First-principles data

Crystal & Symmetry & Case & Functional & Volume per atom [Å3/atom] \\
\hline
Cu$_3$Sc$_3$SiGe$_2$ & P-62m & - & PET-OMat-S (machine-learned potential) & 16.1 \\
AlSH & P-6m2 & - & LDA & 10.8 \\
ordered Pd$_3$Te$_{1.5}$Se$_{0.5}$ & R3 & - & MACE-MPA-0 (machine-learned potential) & 21.2 \\
Mg$_3$SSe$_2$ & Immm & -1% (001) biaxial strain & r2SCAN+rVV10 & 19.0 \\